Simulation summary

[DFT (PBEsol)] Ti₉AlGa₅ (space group Cm): mean bond length at the Al site for 14-fold coordination = 2.921 Å, mean bond length at the Ga site for 14-fold coordination = 2.916 Å
[DFT (r2SCAN)] ordered Re₃Fe₃Al₁.₅Ga₀.₅ (space group Fmm2): mean bond length at the Al site for 14-fold coordination = 2.770 Å